Simulation summary

formula, system, theory, remark, Bader charge of the In atom [e], total Bader charge of the ligands [e], outward displacement of the In atom [Å], length of the In atom's shortest bond to the surface [Å], number of the In atom's remaining bonds to the surface
F-terminated bixbyite In2O3(111) (3.4 F nm⁻²), "top In atom (originally bonded to 3 O and 3 F) carrying 3 H (the surface has 3 F fewer), 1.78 nm² cell", r²SCAN+rVV10, a state may be metastable, 1.71, -1.38, 0.12, 2.14, 3